Computed values

Pd2Si (palladium silicide) (P-62m)
functional: DFT (r2SCAN)
dν/dP of the highest-wavenumber mode: 4.5 cm-1/GPa
mode Grüneisen parameter γ of the highest optical phonon: 2.37
minimum Grüneisen coefficient of vibrational modes with wavenumbers of at least 50 cm-1: 1.7
bulk modulus of elasticity: 189 GPa

Zr4Fe4Si7 (I4/mmm)
functional: DFT (r2SCAN)
dν/dP of the highest-wavenumber mode: 4.4 cm-1/GPa
mode Grüneisen parameter γ of the highest optical phonon: 1.52
minimum Grüneisen coefficient of vibrational modes with wavenumbers of at least 50 cm-1: 1.1
bulk modulus of elasticity: 157 GPa

monoclinic ferric arsenate
functional: r²SCAN+U
dν/dP of the highest-wavenumber mode: 3.9 cm-1/GPa
mode Grüneisen parameter γ of the highest optical phonon: 0.32
minimum Grüneisen coefficient of vibrational modes with wavenumbers of at least 50 cm-1: -2.4
bulk modulus of elasticity: 78 GPa

magnesium aluminate spinel (Fd-3m)
functional: DFT (r2SCAN)
dν/dP of the highest-wavenumber mode: 4.3 cm-1/GPa
mode Grüneisen parameter γ of the highest optical phonon: 1.13
minimum Grüneisen coefficient of vibrational modes with wavenumbers of at least 50 cm-1: 0.24
bulk modulus of elasticity: 201 GPa
experiment: bulk modulus 194 GPa (spinel, K' fixed at 4, high-pressure X-ray diffraction)